Computed values

NbI5 + SiH2Cl2 → NbHI4 + SiHCl2I (gas-phase ligand exchange); ωB97M-V//ωB97X-D3(BJ); Eckart κ(T) for the highest transition state at T = 100 °C 1; Eckart κ(T) for the highest transition state at T = 200 °C 1; Eckart κ(T) for the highest transition state at T = 300 °C 1; Eckart κ(T) for the highest transition state at T = 400 °C 1
a-GaZnO (Ga:Zn = 1:2), Zn atom (bonded to 4 O at 1.90 to 2.09 Å), non-defective cell, melt-quench realization 3; HSE06 on r2SCAN geometries (remark: such values missed their lab check; a learned potential made the glass); ⁶⁷Zn C_Q 19.1 MHz
extra Rh in BPSG doped at 3 B and 2 P per 14 Si, charge state +3, E_F at midgap, averaged over the lowest-energy site of each cell; HSE06 on r2SCAN geometries (remark: not checked against measurements; the glass is a bond-switching model); solution energy relative to a free Rh atom 3.79 eV
cubic C (carbon) (Fd-3m), Al_{i} defect; DD-RSH-CAM (remark: a lower state may be missing; this method missed its lab check); (1+/0) defect level below the bottom of the conduction band 3.44 eV
SiI2/Si-covered δ-Ni2Si(100) (b < a < c, Ni-terminated, 13.4 Si/nm²), A = 1.05 nm²; rev-vdW-DF2 (remark: this method missed its lab check on clean surfaces; the surface itself rearranges; a bond is so stretched that an adsorbate may be little more than its pieces; the clean surface was searched harder than the layer); shift in adsorption energy vs. the clean surface (positive if weaker) 1.33 eV
gas-phase dissociative electron attachment e⁻ + NbCl4(OSiMe3) → NbCl3(OSiMe3)⁻ + Cl; B2GP-PLYP-D3(BJ)//ωB97X-D3(BJ) (remark: not checked against measurements); thermodynamic energy threshold E_thr at 0 K 1.48 eV
monolayer H-WTe2 on a polar CuInP2S6 monolayer, √3×√3 on 1×1 cells, rotated by 30°, the polar layer strained to fit, the polar layer's dipole towards H-WTe2, which lies on its side with the Cu; HSE06 on r2SCAN+rVV10 geometries (remark: not checked against measurements); valence band offset (H-WTe2's edge minus the polar layer's) 1.476 eV; valence band edge of H-WTe2 relative to the vacuum below the polar layer -5.642 eV; conduction band offset (H-WTe2's edge minus the polar layer's) 0.081 eV; conduction band edge of H-WTe2 relative to the vacuum below the polar layer -4.145 eV
amorphous GeS2, reaction S-S + CH3OH → S-OCH3 + H-S of one molecule with one S-S bond, at one 2.05 Å bond picked as typical, with the attacked S bonded to 1 S and 1 Ge, and the leaving S to 1 S and 1 Ge at an angle of 93° to the bond; rev-vdW-DF2 on r2SCAN+rVV10 geometries (remark: not checked against measurements; a learned potential made the glass); reactant complex energy with respect to the isolated molecule and the empty glass -0.27 eV
HCOOH adsorbed on Ru(0001) precovered with 1.3 dmpd per nm², 1.59 nm² cell, dmpd: 2,4-dimethylpentadienyl; rev-vdW-DF2; nearest-neighbour O_ads–Ru_surf distance 2.18 Å; r_max(O–C), adsorbate-internal bonds 1.31 Å; adsorbate C–H bond length 1.10 Å; adsorbate O–H bond length 1.04 Å
amorphous In-Ga-Zn-O (In:Ga:Zn = 5:1:3), O atom (bonded to 2 In and 1 Zn; to 3 In and 1 Zn without the defect; 3.88 Å from the defect) at interstitial H (charge +1; as a hydroxyl; nearest metals Zn at 2.4 Å, Ga at 2.4 Å, In at 2.4 Å, In at 2.5 Å and Zn at 2.6 Å); HSE06 on r2SCAN geometries (remark: such values missed their lab check; a learned potential made the glass); ¹⁷O QCC (C_Q) 4.16 MHz
zircon-type hafnium(IV) silicate, Er_{Si} defect; r2SCAN meta-GGA; unpaired electron count excluding 4f shells at charge +3 0.0; unpaired electron count excluding 4f shells at charge +2 1; unpaired electron count excluding 4f shells at charge +1 0.0; unpaired electron count excluding 4f shells at charge 0 1; unpaired electron count excluding 4f shells at charge -1 0.0
α-quartz SiO2(0001) surface with 9.7 geminal silanols/nm², band of the Si-O stretch of OH bonded to Si (2 modes per cell) at the reacting site before the step O-H* + HfCl4 → O-HfCl3* + HCl, simulation cell of 1.4 nm²; DFT (PBEsol) (remark: not checked against measurements); surface-normal component of the infrared intensity per cell 98 km/mol
alpha-aluminum(III) oxide, O_{i}–La_{Al} pair, charge -1, spin 1/2, about C1 symmetry, nucleus: O with 4 Al at 1.82 to 2.02 Å, 3.9 Å from the atom with the most spin; HSE06 hybrid DFT (remark: this charge is never the stable one); ¹⁷O A-tensor eigenvalue of smallest magnitude -11.4 MHz; oxygen-17 hyperfine interaction tensor eigenvalue with the middle absolute value -11.4 MHz; ¹⁷O A-tensor eigenvalue of largest magnitude -24.1 MHz; core-polarization contribution to the ¹⁷O isotropic hyperfine coupling constant 3.02 MHz
Cu(acac)2 adsorbed on Al-terminated θ-CuAl2(001), acac: acetylacetonate; rev-vdW-DF2 (remark: the surface itself rearranges); r_max(Cu–O), adsorbate-internal bonds 2.23 Å
first transition state in the aqueous cleavage of the Si-N bond of Si(OH)2F-NHSiH3 (a cluster model of silicon nitride) by two HF, 3 further explicit waters, etchant at 1 mol/L, its parts already together, associative path; at this point: Si-F forms; ωB97M-V/SMD//B3LYP-D4; bond order (Wiberg) of the Si–N linkage to the departing fragment 0.57; net atomic charge of the silicon centre from intrinsic atomic orbitals 1.96 e; leaving-nitrogen IAO charge -0.98 e; WBI of the forming Si–F bond 0.15
baddeleyite (zirconium(IV) oxide), Ti_{Zr}–N_{O} pair, charge +2, spin 1/2, on the O site with 3 Zr at a mean 2.09 Å, about C1 symmetry, nucleus: Zr with 6 O at 2.05 to 2.27 Å and 1 N at 2.37 Å, 2.37 Å from the atom with the most spin; PBEsol on HSE06 geometries (remark: hardly checked against measurements for such a metal; the isotropic part lacks core polarization); ⁹¹Zr dipolar hyperfine term T (A∥ = a_iso + 2T) 0.30 MHz
ZnO (zinc monoxide), Al_{Zn}–Ag_{Zn} pair, charge +1, spin 1/2, about C1 symmetry, nucleus: Zn with 4 O at 1.96 to 1.99 Å, 3.36 Å from the atom with the most spin; r2SCAN on HSE06 geometries; ⁶⁷Zn quadrupolar coupling constant C_Q 6.90 MHz; spin-up minus spin-down electron count in the atom's Voronoi cell 0.006 electrons
a-InZnO (In:Zn = 2:1), In atom (neighbours O at 2.07, 2.07, 2.12 and 2.17 Å; H at 1.88 Å; nearest metal In at 3.14 Å; 1.88 Å from the defect) at an O vacancy holding one H (charge +1; as H on metal; the missing O was bonded to 3 In; nearest metals In at 2.1 Å, In at 2.2 Å, In at 2.5 Å, Zn at 3.1 Å and Zn at 3.1 Å); LAK on r2SCAN geometries (remark: such values missed their lab check, which had only other elements; a learned potential made the glass); ¹¹⁵In quadrupole coupling C_Q (eQV_zz/h) 163 MHz; EFG asymmetry parameter η 0.18
pseudomorphic Si0.5Ge0.5 on Si(001), Si atom (bonded to 2 Si at 2.33 to 2.35 Å and 2 Ge at 2.39 to 2.42 Å; 3.9 Å from the defect's centre; 4.8 Å into the Si0.5Ge0.5 from the interface) at a Si vacancy (charge 0; 7.7 Å into the Si0.5Ge0.5 from the interface) in a stack; HSE06 hybrid DFT (remark: one small model of the interface); net charge on Si from ground-state IAO population analysis 0.03 e
Al(CH3)2 adsorbed on Al/Ni-terminated NiAl(110) precovered with 1.2 iPr-dad per nm², 1.64 nm² cell, iPr-dad: 1,4-diisopropyl-1,4-diazabutadiene; rev-vdW-DF2 (remark: this method missed its lab check on clean surfaces; the clean surface's cell may differ in width); shift in adsorption energy vs. the clean surface (positive if weaker) -0.11 eV
Ir (Fm-3m), randomly placed Sb atoms on Ir sites, 12.0 per 100 lattice sites, atoms at rest, averaged over directions; PBEsol + Kubo-Greenwood; residual resistivity ρ_0 57.7 μΩ·cm; specific residual resistivity of the defects ρ_0/c 4.8 μΩ cm per % of sites
hexagonal TaSi2 (tantalum disilicide) (P6_222), free-standing (10-10) nanofilm (thickness 1.61 nm), 23 atomic planes thick, silicon outermost on each side, initially 0.66 Å from the silicon plane beneath, conduction along [0001] at 300 K; PBEsol on rescaled r2SCAN geometries (remark: not checked against measurements); G_ball/W 5.98 G₀/nm; G_ballistic/A 0.289 ×10¹⁵ S/m²; (G_bal/A)/(G_bal/A)_bulk 0.839; σ/σ_bulk (same constant τ) 0.296
the gas-phase oxidative addition Ru(cod)(CO)2 + SiH2Cl2 → Ru(SiH2Cl)(cod)Cl(CO)2, cod: 1,5-cyclooctadiene; PBE0-D3(BJ)//ωB97X-D3(BJ) (remark: the same calculation in ωB97M-V missed its lab check on activation energies); enthalpy barrier at 298 K with respect to the free reactants on the singlet potential energy surface -12.2 kJ mol⁻¹
Ge (germanium), O_{i}–Bi_{Ge} pair, μ_tot(q = 0) = 1 μB, μ_tot(q = -1) = 0 μB; HSE06 hybrid DFT (remark: one charge is never the lowest (negative U); the pair isn't bound at some charges; such values missed their lab check); full width at half maximum of the emission band at 0 K for hole capture at charge -1 0.09 eV
cubic Al3Sc (scandium trialuminide) (Pm-3m), L1₂ structure, shear on (001) along [100], all other stresses relaxed; RPBE (remark: past the first instability in r2SCAN); τ_true(γ = 24.5%) 8.90 GPa; τ_true(γ = 28%) 9.37 GPa; τ_true(γ = 29.8%) 9.37 GPa
tetragonal TiAl (titanium monoaluminide) (P4/mmm), L10 structure, [001] tensile test at P = −2 GPa (constant), other stresses relaxed, strain and stress counted from the hydrostatically loaded state; r2SCAN meta-GGA (remark: past the first instability in r2SCAN); transverse strain along [100] at 20% tensile strain -4.2 %; transverse strain along [100] at 22.5% tensile strain -4.5 %; transverse strain along [100] at 25% tensile strain -4.6 %; transverse strain along [100] at 27.5% tensile strain -4.8 %; transverse strain along [100] at 30% tensile strain -4.9 %; transverse strain along [100] at 32.5% tensile strain -5.0 %
wurtzite-type ZnO containing In at 8.33% of cation sites and charge-balancing cation vacancies at 4.17% of cation sites, zero pressure, one Zn42In4O48 SQS, single-domain state; r2SCAN+rVV10 (remark: not checked against measurements); second-order elastic constant C11 182 GPa; second-order elastic constant C12 118 GPa; second-order elastic constant C13 98 GPa; second-order elastic constant C33 160 GPa; second-order elastic constant C44 35 GPa
reaction Al(C2H5)(Cp)* → Al(C2H5)* + (Cp)* on Al/Ru-terminated RuAl(110); harmonic transition-state theory on rev-vdW-DF2 (remark: this method missed its lab check on barriers); log10(k_rev/s⁻¹) at 300 °C, per site at unit coverages 8.7
In on Hf's site near the interface of amorphous HfO2 on amorphous InGaZn4O7, 0.7 Å into the amorphous HfO2 from interface 1, at a site bonded to 5 O; TASK (remark: one site in one model; a metastable level in HSE06; involves a charge at which the stack's own anions bond to each other; the same calculation in HSE06 missed its lab check); E(+1/0) − E_V, with E_V of amorphous InGaZn4O7 0.49 eV
the aqueous cleavage of the Ta-O bond of TaO(OH)2-OTaO(OH)2 (a cluster model of Ta2O5) by OH⁻, 2 further explicit waters, etchant at 1 mol/L, hydrolysis; r2SCAN-D4/SMD//B3LYP-D4 (remark: this method missed its lab check; in ωB97M-V/SMD it lies below a neighboring minimum, so is no barrier from that side; includes the metal's uptake of water; the metal may hold too few waters; forms with a further bridge, which can be much lower, were left out); Gibbs energy of the transition state relative to the separated reactants (Ta-O breaking and H transfer, 25 °C) -77.2 kJ mol⁻¹
amorphous In-Ga-Zn oxide (In:Ga:Zn = 1:4:1), O atom (bonded to 3 Ga at 1.87 to 1.92 Å), defect-free, quenched sample 7; r2SCAN meta-GGA (remark: such values missed their lab check; a learned potential made the glass); ¹⁷O QCC (C_Q) 5.74 MHz; EFG asymmetry parameter η 0.14
cubic GaAs (gallium monoarsenide) (F-43m), Ga-site Ni at the Ga core of the 90° Lomer dislocation, Burgers vector 1/2⟨110⟩, line along ⟨110⟩, glide plane (001), core structure: 5/7 ring, one defect per 16.0 Å of line; r2SCAN meta-GGA (remark: the crystal between the cell's cores is strongly sheared); nearest-neighbour distance of Ni in the bulk, charge state -1 2.35 Å; Löwdin partial charge of Ni in the bulk for the -1 charge state 0.81 e; local magnetic moment of Ni in the bulk host, charge state -1 (Hirshfeld partitioning) 1.25 μ_B